Simulation summary

crystal; space group; system; functional; net magnetic moment μ [Bohr magnetons per atom]
tetragonal TiNiCo₂; No. 123; pressure: 2.5 GPa; DFT-LDA; 0.3